ordered Mg0.125Zn0.875Se (#216), substitutional Sb impurity at the Zn site, ordered compound, not a random alloy, Wyckoff site 4b, 4 × Se at d_avg = 2.47 Å | r²SCAN with HSE06 band edges (remark: a charge may not be stable; the host's gap may be too narrow) | charge-state transition level (−/0) referenced to the VBM: 2.41 eV | charge-state transition level (−/0) under the CBM: 0.08 eV